Calculated properties

Within PBE0, Si on Zr's site in monoclinic ZrO2 (P21/c) is found to have a (+/0) donor level above the valence band of 1.15 eV and a (0/-) acceptor level above the valence band of 5.12 eV.
Within r2SCAN+rVV10, SrIn2NpCl8 (P2/m, monoclinic) is found to have an abs(m_spin) on Np (SOC) of 3.39 μB and a net μ_spin (SOC) of 3.02 μB per formula unit.
Within r2SCAN+rVV10, a (40-1)-oriented Bi2OS2 surface (C2/m, monoclinic) (a half layer of Bi termination above S (out of OS), O (out of OS), a half layer of Bi and S) is found to have a surface relaxation Δz of the outer Bi atoms (relative to the slab center, outward positive) of -0.34 angstrom.
Ca-site Y next to the H interstitial (Y_Ca–H_i) in alpha-calcium fluoride was studied in HSE06 (remark: the host may rearrange around Y_Ca–H_i(-2); the host may rearrange around Y_Ca(-1)), where its Eb (positive if bound) for Fermi level at the conduction band minimum equals -0.05 eV.
The (10-11) surface of Ba7Al10 (R-3m) (ending in Ba over 2 Al and Al) was studied in r2SCAN, where its work function φ equals 2.10 eV.
O-site F (F_O) in ordered Mg0.75Zn0.25O (Cmmm, orthorhombic) (Wyckoff position 4h (0.25, 0, 0.5), at the chemical potential limit most favourable to the defect) was studied in r2SCAN with HSE06 band edges (remark: further charges may be stable), where its midgap formation energy equals 0.19 eV.
a (10-14)-oriented CaIn2As2 surface (R-3m, rhombohedral) (In termination above As) was studied in r2SCAN+rVV10, where its surface relaxation Δz of the outer In atoms (relative to the slab center, outward positive) equals -0.55 angstrom.
Al-site Hf next to Al-site Zn (Hf_Al–Zn_Al) in sapphire (alumina) was studied in HSE06, where its Eb (positive if bound) for Hf_Al[+] + Zn_Al[+] → (Hf_Al-Zn_Al)[2+] equals -0.21 eV, its Eb (positive if bound) for Hf_Al[+] + Zn_Al[0] → (Hf_Al-Zn_Al)[+] equals 0.14 eV, its Eb (positive if bound) for Hf_Al[+] + Zn_Al[-] → (Hf_Al-Zn_Al)[0] equals 0.77 eV and its Eb (positive if bound) for Hf_Al[0] + Zn_Al[-] → (Hf_Al-Zn_Al)[-] equals 0.21 eV.